Calculated properties

formula; symmetry; functional; result
CaY3Ni14; #160; r2SCAN; "Y 4d orbital occupancy per atom 2.3; occupied Y 4d band center relative to the Fermi level -2.71 eV; Ni 3d orbital occupancy per atom 8.9; occupied Ni 3d band center relative to the Fermi level -1.94 eV"
RbPbRhF6; #74; r2SCAN; "Rb 4p orbital occupancy per atom 6.0; normalized first moment of the occupied Rb 4p projected density of states about the VBM -9.17 eV; Pb 6s orbital occupancy per atom 1.9; normalized first moment of the occupied Pb 6s projected density of states about the VBM -5.59 eV; Pb 6p orbital occupancy per atom 0.7; normalized first moment of the occupied Pb 6p projected density of states about the VBM -4.39 eV"
Ba2PaZrO6; #123; r2SCAN; "Zr 4d orbital occupancy per atom 1.9; occupied Zr 4d band center relative to the Fermi level -6.53 eV; O 2p orbital occupancy per atom 4.9; occupied O 2p band center relative to the Fermi level -5.79 eV"
Tl2YGaI6; #146; r²SCAN+rVV10; "Tl 6s orbital occupancy per atom 2.0; normalized first moment of the occupied Tl 6s projected density of states about the VBM -4.35 eV; Tl 6p orbital occupancy per atom 0.9; Y 4d orbital occupancy per atom 1.8; Ga 4s orbital occupancy per atom 1.9; normalized first moment of the occupied Ga 4s projected density of states about the VBM -3.38 eV"
TiPd3Pt4; #139; r2SCAN; "Ti 3d orbital occupancy per atom 2.7; occupied Ti 3d band center relative to the Fermi level -3.01 eV; Pd 4d orbital occupancy per atom 9.3; occupied Pd 4d band center relative to the Fermi level -2.92 eV; Pt 5d orbital occupancy per atom 9.0; occupied Pt 5d band center relative to the Fermi level -3.37 eV"
Ba6BiAs2Cl3; #12; r²SCAN+rVV10; "Ba 5p orbital occupancy per atom 6.0; normalized first moment of the occupied Ba 5p projected density of states about the VBM -13.53 eV; Bi 6s orbital occupancy per atom 1.8; normalized first moment of the occupied Bi 6s projected density of states about the VBM -9.19 eV; Bi 6p orbital occupancy per atom 5.0; normalized first moment of the occupied Bi 6p projected density of states about the VBM -0.69 eV"
Sr6BiP2I3; C2/m; r²SCAN+rVV10; "I 5p orbital occupancy per atom 5.7; normalized first moment of the occupied I 5p projected density of states about the VBM -4.42 eV"
RbThSe2F; #11; r²SCAN+rVV10; "Se 4p orbital occupancy per atom 4.7; normalized first moment of the occupied Se 4p projected density of states about the VBM -0.88 eV; F 2p orbital occupancy per atom 5.5; normalized first moment of the occupied F 2p projected density of states about the VBM -4.54 eV"
ZrV(PO4)3; #161; r2SCAN; "Zr 4d orbital occupancy per atom 1.7; normalized first moment of the occupied Zr 4d projected density of states about the VBM -4.02 eV; V 3d orbital occupancy per atom 2.9; normalized first moment of the occupied V 3d projected density of states about the VBM -4.25 eV; P 3p orbital occupancy per atom 1.0; normalized first moment of the occupied P 3p projected density of states about the VBM -5.15 eV"
MoNi2Si2; #127; r2SCAN; "Mo 4d orbital occupancy per atom 5.5; occupied Mo 4d band center relative to the Fermi level -2.83 eV; Ni 3d orbital occupancy per atom 8.9; occupied Ni 3d band center relative to the Fermi level -2.88 eV; Si 3p orbital occupancy per atom 2.9; occupied Si 3p band center relative to the Fermi level -5.26 eV"
KMo2O2Cl7; C2/c; r²SCAN+U+rVV10; "K 3p orbital occupancy per atom 6.0; normalized first moment of the occupied K 3p projected density of states about the VBM -11.46 eV; Mo 4d orbital occupancy per atom 3.8; normalized first moment of the occupied Mo 4d projected density of states about the VBM -3.96 eV; O 2p orbital occupancy per atom 4.4; normalized first moment of the occupied O 2p projected density of states about the VBM -4.03 eV"
K2NiTe2; #71; r²SCAN+rVV10; "K 3p orbital occupancy per atom 6.0; normalized first moment of the occupied K 3p projected density of states about the VBM -14.59 eV; Ni 3d orbital occupancy per atom 9.0; normalized first moment of the occupied Ni 3d projected density of states about the VBM -1.09 eV; Te 5s orbital occupancy per atom 1.8; normalized first moment of the occupied Te 5s projected density of states about the VBM -10.87 eV"
Lu2In; #194; r2SCAN; "In 5p orbital occupancy per atom 2.5; occupied In 5p band center relative to the Fermi level -2.16 eV"
BaMg2InGa; #107; r2SCAN; "Ba 5p orbital occupancy per atom 6.0; occupied Ba 5p band center relative to the Fermi level -13.61 eV; In 5s orbital occupancy per atom 1.5; occupied In 5s band center relative to the Fermi level -5.42 eV; In 5p orbital occupancy per atom 3.2; occupied In 5p band center relative to the Fermi level -1.57 eV"
Zr3Fe4Sn4; #62; r2SCAN; "Sn 5p orbital occupancy per atom 3.1; occupied Sn 5p band center relative to the Fermi level -3.34 eV"
LiPrHf2N4; #63; r2SCAN; "Pr 5d orbital occupancy per atom 1.5; normalized first moment of the occupied Pr 5d projected density of states about the VBM -2.60 eV; Hf 5d orbital occupancy per atom 2.0; normalized first moment of the occupied Hf 5d projected density of states about the VBM -3.10 eV; N 2p orbital occupancy per atom 4.2; normalized first moment of the occupied N 2p projected density of states about the VBM -2.44 eV"
BaCo2Sn2O7; #12; r²SCAN+U; "Sn 5p orbital occupancy per atom 0.9; normalized first moment of the occupied Sn 5p projected density of states about the VBM -4.76 eV; O 2p orbital occupancy per atom 5.2; normalized first moment of the occupied O 2p projected density of states about the VBM -2.94 eV"
C24H24FeN6O2Se2; #2; r²SCAN+rVV10; "C 2p orbital occupancy per atom 2.5; normalized first moment of the occupied C 2p projected density of states about the VBM -6.68 eV; O 2p orbital occupancy per atom 4.6; normalized first moment of the occupied O 2p projected density of states about the VBM -6.13 eV; Se 4p orbital occupancy per atom 4.3; normalized first moment of the occupied Se 4p projected density of states about the VBM -3.07 eV"
BiAlSCl4; #82; r²SCAN+rVV10; "Cl 3p orbital occupancy per atom 5.5; normalized first moment of the occupied Cl 3p projected density of states about the VBM -1.94 eV"
MgZnS2; Pna21; r2SCAN; "Zn 3d orbital occupancy per atom 10; normalized first moment of the occupied Zn 3d projected density of states about the VBM -5.62 eV; S 3p orbital occupancy per atom 5.4; normalized first moment of the occupied S 3p projected density of states about the VBM -1.88 eV"
ScCuAuIn; #216; r2SCAN; "Sc 3d orbital occupancy per atom 2.0; occupied Sc 3d band center relative to the Fermi level -2.26 eV; Cu 3d orbital occupancy per atom 9.8; occupied Cu 3d band center relative to the Fermi level -3.06 eV; Au 5d orbital occupancy per atom 9.6; occupied Au 5d band center relative to the Fermi level -5.34 eV"
Sr2Cu4GaGe3; #115; r2SCAN; "Ge 4s orbital occupancy per atom 1.6; occupied Ge 4s band center relative to the Fermi level -8.51 eV; Ge 4p orbital occupancy per atom 3.5; occupied Ge 4p band center relative to the Fermi level -2.68 eV"
VRh2Ir8; C2/m; r2SCAN; "V 3d orbital occupancy per atom 3.8; occupied V 3d band center relative to the Fermi level -2.57 eV; Rh 4d orbital occupancy per atom 8.2; occupied Rh 4d band center relative to the Fermi level -3.24 eV; Ir 5d orbital occupancy per atom 7.8; occupied Ir 5d band center relative to the Fermi level -3.80 eV"
Ba3MnTi2O9; #186; r²SCAN+U; "O 2p orbital occupancy per atom 5.1; normalized first moment of the occupied O 2p projected density of states about the VBM -2.10 eV"